Simulation summary

When K4P2O7 [P-31m] is calculated with r²SCAN, the E_f is -2.41 eV atom⁻¹. As measured, K4P2O7 (phase not stated) has a formation enthalpy of -3202 kJ/mol.
We ran r2SCAN+rVV10 on the potassium cadmium oxide K₂CdO₂ [Pbcn] and found that its E_f is -1.33 eV atom⁻¹.